When MnWCoNi [Fmmm] (-1.5% biaxial strain in the (001) plane) is calculated with LDA, the longest distance from W to its first shell of neighbours is 2.776 Å and the strain normal to the (001) plane is 1.183 %.
When WMo3N4 [P2/m] (+0.5% uniaxial strain along [010]) is calculated with GGA-PBEsol, the longest distance from W to its first shell of neighbours is 2.157 Å and the mean transverse strain is -0.126 %.